When the solution-phase reaction Si(OH)₂(CH₃)(OSiH₃) + H₃PO₄ → Si(OH)₂(CH₃)(OP(O)(OH)₂) + SiH₃(OH) (solvent: water) (undissociated molecules at 1 mol/L in pure water, no explicit solvent) is calculated with PBE0-D3(BJ)/SMD//B3LYP-D4 (remark: checked against only a few measurements), the Gibbs energy of reaction at 25 °C is 4.6 kJ/mol.
When the reaction Br₂ + GaCl₂(PH₂)(H₂O) → PH₂Br + GaBrCl₂(H₂O) in aqueous solution (undissociated molecules at 1 mol/L in pure water, no explicit solvent) is calculated with ωB97M-V/SMD//B3LYP-D4 (remark: checked against only a few measurements), the Gibbs energy of reaction at 25 °C is -190.9 kJ/mol and the electronic energy of reaction is -193.0 kJ/mol.
We ran PBE0-D3(BJ)/SMD//B3LYP-D4 on the reaction H₂O₂ + SiH₂(SiH₃)₂ → SiH(OOH)(SiH₃)₂ + H₂ in aqueous solution (undissociated molecules at 1 mol/L in pure water, no explicit solvent) (remark: checked against only a few measurements) and found that its Gibbs energy of reaction at 25 °C is -18.3 kJ/mol.
We ran ωB97M-V/C-PCM//B3LYP-D4 on the reaction H₂O₂ + GeH₂(GeH₃)₂ → GeH₂(OOH)(GeH₃) + GeH₄ in aqueous solution (undissociated molecules at 1 mol/L in pure water, no explicit solvent) (remark: checked against only a few measurements) and found that its Gibbs energy of reaction at 25 °C is 16.7 kJ/mol.
We ran LC-ωPBE-D3(BJ)/SMD//B3LYP-D4 on the reaction SiH₂F(GeH₃) + H₂O → SiH₂F(OH) + GeH₄ in aqueous solution (undissociated molecules at 1 mol/L in pure water, no explicit solvent) (remark: checked against only a few measurements) and found that its Gibbs energy of reaction at 25 °C is -95.5 kJ/mol.
When the reaction SiF₃(OSiH₃) + H₂O₂ → SiF₃(OOH) + SiH₃(OH) in aqueous solution (undissociated molecules at 1 mol/L in pure water, no explicit solvent) is calculated with ωB97M-V/SMD//B3LYP-D4 (remark: checked against only a few measurements), the Gibbs energy of reaction at 25 °C is 42.6 kJ/mol and the electronic energy of reaction is 44.7 kJ/mol.
We ran ωB97M-V/C-PCM//B3LYP-D4 on the aqueous reaction H3PO4 + Sn(OH)3(OGa(OH)2(H2O)) → Sn(OH)3(OP(O)(OH)2) + Ga(OH)3(H2O) (undissociated molecules at 1 mol/L in pure water, no explicit solvent) (remark: checked against only a few measurements) and found that its Gibbs energy of reaction at 25 °C is 4.4 kJ/mol.
We ran r2SCAN-D4/SMD//B3LYP-D4 on the reaction HF + SiH₃(OSiH₃) → SiH₃F + SiH₃(OH) in aqueous solution (undissociated molecules at 1 mol/L in pure water, no explicit solvent) (remark: checked against only a few measurements; the continuum hydrates HF too weakly) and found that its Gibbs energy of reaction at 25 °C is -27.6 kJ/mol.
When the reaction Si(OH)₂(OSiH₃)(CH₂NH₂) + H₂O → Si(OH)₃(CH₂NH₂) + SiH₃(OH) in aqueous solution (undissociated molecules at 1 mol/L in pure water, no explicit solvent) is calculated with LC-ωPBE-D3(BJ)/SMD//B3LYP-D4 (remark: checked against only a few measurements), the Gibbs energy of reaction at 25 °C is -9.0 kJ/mol.
We ran LC-ωPBE-D3(BJ)/SMD//B3LYP-D4 on the reaction Si(OH)₂(CH₃)(NHSiH₃) + H₂O → Si(OH)₃(CH₃) + SiH₃(NH₂) in aqueous solution (undissociated molecules at 1 mol/L in pure water, no explicit solvent) (remark: checked against only a few measurements) and found that its Gibbs energy of reaction at 25 °C is -33.7 kJ/mol.
We ran r2SCAN-D4/SMD//B3LYP-D4 on the reaction H₂O + Si(SiH₃)₄ → Si(OH)(SiH₃)₃ + SiH₄ in aqueous solution (undissociated molecules at 1 mol/L in pure water, no explicit solvent) (remark: checked against only a few measurements) and found that its Gibbs energy of reaction at 25 °C is -39.5 kJ/mol.
We ran r2SCAN-D4/SMD//B3LYP-D4 on the reaction CH₃C(O)OOH + Si(OH)₃(CH₃) → CH₃COOH + Si(OH)₃(OCH₃) in aqueous solution (undissociated molecules at 1 mol/L in pure water, no explicit solvent) (remark: checked against only a few measurements) and found that its Gibbs energy of reaction at 25 °C is -316.9 kJ/mol.
When the aqueous reaction H2O + SiH(GeH3)(SiH3)2 → SiH(OH)(SiH3)2 + GeH4 (undissociated molecules at 1 mol/L in pure water, no explicit solvent) is calculated with LC-ωPBE-D3(BJ)/SMD//B3LYP-D4 (remark: checked against only a few measurements), the Gibbs energy of reaction at 25 °C is -35.9 kJ/mol.
We ran ωB97M-V/C-PCM//B3LYP-D4 on the reaction H₂O₂ + GeH(GeH₃)₂(SiH₃) → H₂O + Ge(OH)(GeH₃)₂(SiH₃) in aqueous solution (undissociated molecules at 1 mol/L in pure water, no explicit solvent) (remark: checked against only a few measurements) and found that its Gibbs energy of reaction at 25 °C is -338.1 kJ/mol.
When the reaction of Sn(OH)₃(NHSn(OH)₃) with H₂O₂ in water to yield Sn(OH)₃(OOH) and Sn(OH)₃(NH₂) (undissociated molecules at 1 mol/L in pure water, no explicit solvent) is calculated with r2SCAN-D4/SMD//B3LYP-D4 (remark: checked against only a few measurements), the Gibbs energy of reaction at 25 °C is -7.1 kJ/mol.
When the reaction Br₂ + InCl₂(PH₂)(H₂O) → PH₂Br + InBrCl₂(H₂O) in aqueous solution (undissociated molecules at 1 mol/L in pure water, no explicit solvent) is calculated with LC-ωPBE-D3(BJ)/SMD//B3LYP-D4 (remark: checked against only a few measurements), the Gibbs energy of reaction at 25 °C is -183.1 kJ/mol.